First-principles data

When Hacac adsorbed on Al/Sc-terminated Al3Sc(111) (Hacac: acetylacetone (enol)) is calculated with r2SCAN+rVV10//rev-vdW-DF2 (remark: the same calculation in rev-vdW-DF2 missed its lab check on binding energies), the adsorption Gibbs free energy ΔG$_{ads}$(T, p) at T = 200 °C and p = 10 Pa, harmonic approximation is -0.36 eV, the adsorption Gibbs free energy ΔG$_{ads}$(T, p) at T = 300 °C and p = 10 Pa, harmonic approximation is -0.08 eV and the adsorption Gibbs free energy ΔG$_{ads}$(T, p) at T = 400 °C and p = 10 Pa, harmonic approximation is 0.21 eV. When SiCl4 adsorbed on bare rutile SnO2(110) (coverage 0.78 per nm², intact) is calculated with RPA@PBEsol//r2SCAN+rVV10 (remark: not checked against measurements; depends on the slab's thickness; at best metastable, as a reacted form is lower in r2SCAN+rVV10), the electronic adsorption energy ΔE$_{ads}$, exothermic negative is -0.69 eV. We ran rev-vdW-DF2 on an ordered monolayer of the thiol C8H18S (R-SH → RS* + ½ H2, R = octyl) on bare W(110) (remark: this kind of calculation missed its lab check) and found that its surface density that minimises the energy per adsorbed molecule (3.54, 4.04 and 4.72 compared) is 4.04 molecules/nm². We ran HISS on a triply Ge-backbonded Ge dangling-bond defect with additional F close to where Al$_2$O$_3$ meets the (001) face of germanium (0.5 Å into the Ge from interface 2, the lower (001) face of Ge against Al2O3) (remark: one site in one model; shallow levels aren't counted; a lower structure may be missing; the defect moves or rebonds away from this site) and found that its charge state stable for all Fermi levels in the Ge band gap is 0.00 e. When the intermediate in the aqueous cleavage of the Si-O bond of Si(OH)2-O in the ring Si(OH)2O(SiH2O)4 (a cluster model of SiO2) by HF (3 further explicit waters, etchant at 1 mol/L, associative path; at this point: adduct) is calculated with ωB97M-V/SMD//B3LYP-D4, the Wiberg bond order (WBO) of the silicon–oxygen bond to the leaving group is 0.51, the intrinsic atomic orbital partial charge on the central silicon atom is 1.90 e, the leaving-oxygen IAO charge is -0.99 e and the Wiberg bond index of the newly formed Si–F bond is 0.48. When Rh (Fm$\bar{3}$m) (in uniaxial strain normal to (100), lateral lattice held) is calculated with DFT-r2SCAN (remark: run without spin, though a magnetic state lies lower at the highest stress; past the first instability in r2SCAN), the in-plane normal stress in the [010] direction at the highest stress (tensile positive, compressive negative) is 22.9 GPa, the in-plane normal stress σ ⊥ [010] at σ$_{max}$ (+ for tension) is 22.9 GPa, the d$_{min}$(Rh–Rh) at peak stress (neighbor pairs of the unstrained lattice) is 2.69 Å and the d$_{max}$(Rh–Rh) at peak stress over the neighbour pairs of the undeformed lattice is 3.03 Å. We ran B2GP-PLYP-D3(BJ)//ωB97X-D3(BJ) on the gas-phase ion-pair formation e⁻ + MeCp → C6H6⁺ (SMILES CC1=CC=C[C]1) + H⁻ + e⁻ (parent molecule: methylcyclopentadienyl radical) (remark: not checked against measurements; a ground state's spin is unsure) and found that its thermochemical threshold E$_{th}$(0 K) is 12.32 eV. We ran rev-vdW-DF2 on the band of the antisymmetric N-H stretch of weakly hydrogen-bonded NH2 bonded to Si (one mode per cell) at the reacting site after the step N-H* + SiMe3(NMe2) → N-SiMe3* + HNMe2 on dimerized Si(100)-(2×1) slab with one Si–NH$_2$ and one Si–H bond per dimer (all Si–NH$_2$ on the same side of the row) (1.2 nm² cell) (remark: the product may have lower forms) and found that its average length of the stretching bonds is 1.022 Å.